PbF<sub>2</sub> (110) [Fm-3m]/CuGaS<sub>2</sub> (110) [I-42d] interface by r²SCAN+rVV10 with HSE06 band edges -> valence band offset ΔE<sub>v</sub> (positive if lower in CuGaS<sub>2</sub>) -2.42 eV, conduction band offset ΔE<sub>c</sub> (positive if lower in CuGaS<sub>2</sub>) 0.824 eV
AlSb0.875As0.125/Ga0.9375Al0.0625Sb interface on Ga0.9375Al0.0625Sb(001) by HSE06 + SOC -> conduction band offset ΔE<sub>c</sub> (positive if lower in AlSb0.875As0.125) -0.391 eV, valence band offset ΔE<sub>v</sub> (positive if lower in Ga0.9375Al0.0625Sb) -0.475 eV, calculated band gap of AlSb0.875As0.125 1.50 eV, calculated band gap of Ga0.9375Al0.0625Sb 0.637 eV
InZr in contact with a-ZrO<sub>2</sub> by r2SCAN (remark: a learned potential made the glass; this method failed a lab check: effective work function on HfO₂) -> effective work function of the metal on the dielectric 3.81 eV
Ag (110) [Fm-3m]/HfZrO<sub>4</sub> (101) [P-1] [baddeleyite (-101)] by r²SCAN+rVV10 (remark: this method failed a lab check: work of separation) -> work of separation per unit area 0.829 J m-2
W2CuAl5 (space group P4/mmm) by r2SCAN -> G 118 GPa, Young's modulus (Y) 286 GPa
Hf3Ni on amorphous Al2O3 by r2SCAN (remark: a learned potential made the glass; this method failed a lab check: effective work function on HfO₂) -> effective work function of the metal on the dielectric 3.68 eV
PdSi (101) [Pnma]/Ru (10-10) [P6<sub>3</sub>/mmc] by r²SCAN+rVV10 -> work of separation per unit area 3.93 J m-2, minimum distance across the interface d<sub>min</sub> 2.34 angstrom, contact potential difference (CPD) -0.00377 eV
a-Nb<sub>0.6</sub>Si<sub>0.4</sub>O<sub>2.3</sub> on a 4H-SiC substrate by r²SCAN with hybrid band edges (remark: a learned potential made the glass) -> hole tunneling barrier 2.66 eV
ScPt<sub>3</sub> (111) [Pm-3m]/Zr<sub>2</sub>Si (001) [I4/mcm] by r²SCAN+rVV10 -> work of separation per unit area 4.36 J m-2, minimum distance across the interface d<sub>min</sub> 2.58 angstrom, contact potential difference (CPD) 0.889 eV
V<sub>2</sub>AlC (0001) [P6<sub>3</sub>/mmc]/TlI (010) [Cmcm] by r²SCAN+rVV10 -> minimum distance across the interface d<sub>min</sub> 2.61 angstrom, interface dipole (ID) 0.870 eV
CoAl (110) [Pm-3m]/Ru (10-10) [P6<sub>3</sub>/mmc] by r²SCAN+rVV10 -> work of separation per unit area 4.66 J m-2, minimum distance across the interface d<sub>min</sub> 2.17 angstrom, contact potential difference (CPD) 0.164 eV
Pnnm RuSb2(010) on P-4m2 AlInP2(100) [zincblende (110)], fit 3 by r²SCAN+rVV10 -> work of separation per unit area 1.48 J m-2, minimum distance across the interface d<sub>min</sub> 2.49 angstrom, interface dipole (ID) -0.283 eV
P63/mmc Os(10-10) on C2/c CaAl4O7(100) by r²SCAN+rVV10 with HSE06 band edges (remark: this method failed a lab check: a barrier's change between two metals on one substrate) -> Schottky barrier Φ<sub>n</sub> 1.91 eV, Schottky barrier Φ<sub>p</sub> 3.97 eV
I-42m Cu2CdSnS4(001) on Fd-3m Si(110), fit 2 by r²SCAN+rVV10 -> work of separation per unit area 1.30 J m-2, minimum distance across the interface d<sub>min</sub> 2.14 angstrom, interface dipole (ID) 0.0349 eV
Cd<sub>0.4375</sub>Zn<sub>0.5625</sub>S/Zn<sub>0.6875</sub>Mg<sub>0.3125</sub>S<sub>0.5625</sub>Se<sub>0.4375</sub> interface on MgS<sub>0.6875</sub>Se<sub>0.3125</sub>(001) by HSE06 + SOC -> conduction band offset ΔE<sub>c</sub> (positive if lower in Cd0.4375Zn0.5625S) 0.431 eV, valence band offset ΔE<sub>v</sub> (positive if lower in Zn<sub>0.6875</sub>Mg<sub>0.3125</sub>S<sub>0.5625</sub>Se<sub>0.4375</sub>) -0.0505 eV, calculated band gap of Cd0.4375Zn0.5625S 2.49 eV, calculated band gap of Zn<sub>0.6875</sub>Mg<sub>0.3125</sub>S<sub>0.5625</sub>Se<sub>0.4375</sub> 2.88 eV
MgGeAs<sub>2</sub> (110) [I-42d]/AlAs (110) [F-43m] by r²SCAN+rVV10 -> work of separation per unit area 1.70 J m-2, minimum distance across the interface d<sub>min</sub> 2.41 angstrom, interface dipole (ID) -0.205 eV
Rb<sub>2</sub>HgO<sub>2</sub> (001) [I4/mmm]/InSe (0001) [P6<sub>3</sub>/mmc] interface by r²SCAN+rVV10 with HSE06 band edges -> valence band offset ΔE<sub>v</sub> (positive if lower in InSe) 0.741 eV, conduction band offset ΔE<sub>c</sub> (positive if lower in InSe) 3.01 eV
Fe1 Ga1 Mn1 (space group Pnma, No. 62), (102) slab by r2SCAN -> surface energy γ 1.76 J m-2
PtS (001) [P4<sub>2</sub>/mmc]/Al<sub>2</sub>O<sub>3</sub> (01-12) [R-3c], lattice match 3 by r²SCAN+rVV10 -> work of separation per unit area 0.518 J m-2, minimum distance across the interface d<sub>min</sub> 2.51 angstrom, interface dipole (ID) -0.480 eV
stack of two Mg<sub>2</sub>Ga<sub>2</sub>Se<sub>5</sub> monolayers by r²SCAN+rVV10 -> perpendicular interlayer spring constant per unit area (k<sub>⊥</sub>) 38.4 GPa/nm, k<sub>s</sub> 10.4 GPa/nm, spacing between the closest atomic planes of the two layers 3.27 angstrom
In<sub>4</sub>Sn<sub>3</sub>O<sub>12</sub> (01-1) [P-1]/B<sub>6</sub>P (10-11) [R-3m] interface by r²SCAN+rVV10 with HSE06 band edges -> valence band offset ΔE<sub>v</sub> (positive if lower in B<sub>6</sub>P) -1.82 eV, conduction band offset ΔE<sub>c</sub> (positive if lower in B<sub>6</sub>P) -2.24 eV
P-4m2 CdZnTe2(100) [zincblende (110)] on P-31m PbSb2O6(10-11) by r²SCAN+rVV10 with HSE06 band edges -> valence band offset ΔE<sub>v</sub> (positive if lower in PbSb<sub>2</sub>O<sub>6</sub>) 1.87 eV, conduction band offset ΔE<sub>c</sub> (positive if lower in PbSb<sub>2</sub>O<sub>6</sub>) 0.185 eV
TbZn (110) [Pm-3m]/TaO<sub>2</sub> (100) [P4<sub>2</sub>/mnm], lattice match 2 by r²SCAN+rVV10 -> work of separation per unit area 2.19 J m-2, minimum distance across the interface d<sub>min</sub> 2.11 angstrom, contact potential difference (CPD) -0.729 eV
Pnma K2SO4(001) on P42/mnm MgF2(100) by r²SCAN+rVV10 -> work of separation per unit area 0.427 J m-2, minimum distance across the interface d<sub>min</sub> 2.06 angstrom, interface dipole (ID) -2.83 eV
BiGaO3 (space group Pcca) by r2SCAN -> G 44 GPa, Young's modulus (Y) 114 GPa
In<sub>4</sub>Se<sub>3</sub> (100) [Pnnm]/Sm<sub>2</sub>O<sub>2</sub>Te (102) [I4/mmm] interface by r²SCAN+rVV10 with HSE06 band edges (remark: 4f levels left out) -> valence band offset ΔE<sub>v</sub> (positive if lower in Sm<sub>2</sub>O<sub>2</sub>Te) 0.502 eV, conduction band offset ΔE<sub>c</sub> (positive if lower in Sm<sub>2</sub>O<sub>2</sub>Te) -0.900 eV
Er/Ga<sub>2</sub>AsSb (001) stack by r2SCAN -> specific interface energy γ<sub>i</sub> -3.44 J m-2
Fm-3m SrO(100) on P41212 SiO2(100), fit 2 by r²SCAN+rVV10 with HSE06 band edges -> valence band offset ΔE<sub>v</sub> (positive if lower in SiO<sub>2</sub>) 2.00 eV, conduction band offset ΔE<sub>c</sub> (positive if lower in SiO<sub>2</sub>) -0.776 eV
Zr<sub>3</sub>Si in contact with a-Al<sub>2</sub>O<sub>3</sub> by r2SCAN (remark: a learned potential made the glass) -> vacuum work function of the electrode cleaved from the insulator 3.27 eV, rigid work of separation 2.78 J m-2
FeAl<sub>6</sub> (100) [Cmcm]/Y<sub>2</sub>O<sub>3</sub> (110) [Ia-3] by r²SCAN+rVV10 (remark: this method failed a lab check: work of separation) -> work of separation per unit area 1.42 J m-2
TiO<sub>2</sub> (100) [P4<sub>2</sub>/mnm]/Ca<sub>4</sub>Al<sub>6</sub>O<sub>13</sub> (100) [I-43m] by r²SCAN+rVV10 -> work of separation per unit area 1.06 J m-2, minimum distance across the interface d<sub>min</sub> 1.73 angstrom, interface dipole (ID) 1.28 eV
HfSi2 on InAlP2(001) by r2SCAN -> specific interface energy γ<sub>i</sub> -0.369 J m-2